Computed values

compound  case  functional  remark  I–Co bond length to the surface [Å]  I–Si bond length to the surface [Å]  height above the topmost non-hydrogen atom of the adsorbate-free surface [Å]
clean CoSi2(111) surface with Si–Co–Si trilayer termination  I atom (bonded to Co and Si of the surface) of reacted HfI4 (split into HfI3 (on Co and Si) and I (on Co and Si)), adsorbed at a surface density of 0.91 × 10¹⁴ per cm²  r2SCAN+rVV10  other products may be lower  2.66  2.69  2.1